Computed values

## step from Pt(CH₂CHCH₂)* + H* to Pt* + CH₃CHCH₂* on the PtSi(011) slab terminated by silicon (axes chosen so that c > a > b)
harmonic transition-state theory on RPBE//rev-vdW-DF2 results
remark: the saddle is mainly another motion than the bond's breaking
common logarithm of the rate constant of the forward reaction in s⁻¹ per site, at 200 °C and unit coverages: -3.7
common logarithm of the rate constant of the forward reaction in s⁻¹ per site, at 300 °C and unit coverages: -0.8
common logarithm of the rate constant of the forward reaction in s⁻¹ per site, at 400 °C and unit coverages: 1.3
300 °C reverse rate constant per site at unit coverages, log10(k/s⁻¹): 2.6